Simulation summary

AgCaSb in #216 by PET-OMat-S (machine-learned potential) → ΔEf -0.64 eV per atom
SnIn₂S in #122 by HSE → ΔEf -0.25 eV per atom